Calculated properties

Na2Sb2Te3Se in Pm / PBEsol / density ρ 5.300 g/cm^3 / mean NN distance 2.993 angstrom / lattice constant a 7.426 angstrom / unit cell dimension b 4.295 angstrom / c 7.781 angstrom / β (conventional cell) 108.4 degrees
NbTi2N3 in I4/mmm, (001) slab, 6.4 Å film / PBEsol / mean NN distance 2.075 angstrom / film thickness measured between the outermost atomic centers 4.470 angstrom / shortest interatomic distance d_min 2.003 angstrom
silicon, substitutional Ga, 1 in 32 / PBE / calculated widest DOS gap near the Fermi level EF 0.525 eV / calculated E_LUMO − E_HOMO 0.000 eV [expt.: undoped Si (Fd-3m): band gap = 1.11 eV (300 K)]
MgZrTiO5 in Amm2, N substituting for O (next to 2 Mg and 2 Ti), 5% N / PBEsol / total spin magnetic moment of the cell 0.999 Bohr magnetons / largest local spin magnetic moment μ_spin 0.468 Bohr magnetons
Al4CuAu in I422 / PBEsol / lattice constant a 6.142 angstrom / c 5.048 angstrom
BiIn7 in P-6m2, Pb substitutional on In (site 3 of 3), 14.3% Pb / LDA (remark: doubtful: the k-mesh, or the interpolation on it, may be too coarse) / electronic density of states near the Fermi level (within about 0.4 eV) 0.495 states/eV per atom
Ge2Si in Cmcm, (001) surface, 9.9 Å film, hydrogen-capped / PBE / surface energy referenced to the bulk and molecular H2 0.232 J m-2
In3NP2 in P3m1 / r2SCAN / lattice constant a 3.964 angstrom / c 9.780 angstrom
AuPt in P4/mmm, (110) slab, 10.1 Å film / PBEsol (remark: doubtful: it includes the strain energy of another functional's geometry) / E_surf 1.75 J m-2
PtIr4 in I4/m / PBEsol / lattice constant a 6.088 angstrom / c 3.847 angstrom / density ρ 22.45 g/cm^3 / mean NN distance 2.695 angstrom / shortest interatomic distance d_min 2.687 angstrom
CdGa2SnO6 in P-3m1, neutral Sn-on-Ga antisite, 30-atom cell, from the pure elements / PBE (remark: doubtful: it includes the strain energy of another functional's geometry) / defect formation enthalpy ΔHf 2.06 eV
Cu2ZrSc in P4/mmm, (110) slab, 4.5 Å film / r2SCAN (remark: doubtful: it includes the strain energy of another functional's geometry) / E_surf 1.49 J m-2
WTiO5 in Pmn2_1 / r2SCAN / calculated min. direct gap 2.139 eV
NbTiCN in R3m, (11-20) slab, 9.2 Å film / PBEsol / vacuum work function 3.63 eV
GeTiSn2O8 in R3m / PBEsol / density ρ 2.629 g/cm^3 / mean NN distance 1.786 angstrom / lattice constant a 5.997 angstrom / c 29.56 angstrom / mean interatomic distance between titanium and its 4 nearest neighbouring atoms 1.790 angstrom / mean interatomic distance between tin and its 4 nearest neighbouring atoms 1.920 angstrom
silica in I4/mcm, B substitutional on Si, 1 in 8 / r2SCAN+D3(BJ) / total spin magnetic moment of the cell 1 Bohr magnetons / largest local spin magnetic moment μ_spin 0.198 Bohr magnetons
RuNiAl4 in R-3m / PET-OMat-S (machine-learned potential) / heat of formation -0.38 eV/atom
tetragonal FeTe in P4/nmm, neutral Fe vacancy, 32-atom cell, Te-rich / rVV10 / defect formation enthalpy ΔHf 0.61 eV
Cd2MgTe3 in P3m1, (11-20) slab, 7.0 Å film / LDA / EA 3.86 eV
InBPSb in P3m1, (11-20) slab, 5.9 Å film / HSE06@PBE / calculated min. direct gap 1.164 eV
TiLa2MgO6 in P2_1/c, (010) slab, 11.1 Å film / PBEsol / ionization potential 5.80 eV
MoSeTe in P-3m1, 2D slab, 4 layers / GLLB-SC / calculated band-gap energy 0.70 eV
Al5P4As in I-4 / PBE / lattice constant a 8.773 angstrom / c 5.549 angstrom
In3Se2S in Cm, sheet, 1 layer / rev-vdW-DF2 / calculated band-gap energy 1.61 eV